First-principles data

RbCuPdSe5 (P2_1/m), H_i center by r2SCAN, against HSE06's band edges => donor CTL below the CB minimum 0.66 eV, energy separation between the deepest defect level and the nearest band edge 0.66 eV, acceptor ionisation energy (EA − EV) 1.11 eV
Ag2Ga2Te3Se (C2) by HSE => theoretical Eg^dir 1.26 eV